Computed values

Sc$_{3}$Ni$_{2}$Al in P4/mmm / HSE06 hybrid DFT / volume per atom 17 Å^3/atom
ScGe$_{3}$BiTe$_{6}$ in R3m, external pressure of 6 GPa / rev-vdW-DF2 (remark: doubtful: the average over energy may be far from the value at the Fermi level itself, and can even change the other way) / near-Fermi-level density of states (DOS, window half-width ≈ 0.4 eV) 0.287 states/eV per atom
C$_{5}$H$_{13}$Cl$_{3}$N$_{2}$Zn in P2$_{1}$ / r2SCAN+D3(BJ) / electron band mass 1.15 m₀
CuAlF$_{4}$ in P-43m, external pressure of 6 GPa / B3LYP / calculated direct band gap 2.723 eV
BaMoAsO$_{6}$ in P-31m / DFT (PBEsol) / volume per atom 14 Å^3/atom
Rb$_{2}$AgTlF$_{6}$ in Fm-3m / M06-SX / calculated band gap E$_{g}$ 2.4 eV
HfSnSSe$_{3}$ in Cm / rev-vdW-DF2 / ΔH$_{f}$ -0.8 eV atom⁻¹
Au$_{6}$Mn$_{5}$ in Immm / r2SCAN meta-GGA (remark: not the ground state) / near-Fermi-level density of states (DOS, window half-width ≈ 0.4 eV) 0.434 states/eV per atom / spin polarization near the Fermi level -34.22 % / maximum spin magnetic moment on a single atom 4.177 μ_B
MgCd$_{5}$S$_{4}$Te$_{2}$ in P3m1 / MACE-MPA-0 (machine-learned potential) (remark: without LO-TO splitting) / highest Γ-point phonon frequency 325 cm⁻¹
WCo$_{4}$Rh$_{4}$ in Cm, -1% isotropic strain within the (100) plane / r2SCAN meta-GGA / total magnetic moment per atom 0.9 μ_B/atom
AlP$_{5}$N$_{5}$As in P-6m2 / DFT-LDA / near-Fermi-level density of states (DOS, window half-width ≈ 0.4 eV) 0.455 states/eV per atom
TaPt2SSe5 in P3m1 / DFT-LDA / near-Fermi-level density of states (DOS, window half-width ≈ 0.2 eV) 0.341 states/eV per atom